Computed values

## CHCHCHCHC(a) → CHCHCHC(a) + CH(a), IrAl(110), Al/Ir termination
RPBE//rev-vdW-DF2 results
ETS − EIS, with the adsorbed reactant as initial state: 1.12 eV

## clean monoclinic HfO2(-111), ordered monolayer of the thiol C7H8S (R-SH → RS* + H*, R = benzyl, H* on a surface anion), 4.58 molecules per nm², 2 per cell
r2SCAN+rVV10 on rev-vdW-DF2 geometries results
remark: not checked against measurements; protons moved, so the layer isn't quite the equation's product
reaction energy per molecule relative to the uncoated surface and gas-phase molecules (negative = favorable): -1.72 eV

## β-Si3N4(10-10) covered with NH2 (4.5 nm⁻²) and NH (4.5 nm⁻²), band of the scissor of NH2 bonded to Si (6 modes per cell), 1.3 nm² cell
rev-vdW-DF2 results
remark: not checked against measurements
out-of-plane IR intensity per cell: 110 km/mol

## the gas-phase dissociation SnHMe3 → SnMe3 + H
CCSD(T)//ωB97X-D3(BJ) results
remark: not checked against measurements
bond dissociation energy (BDE) at 0 K: 3.27 eV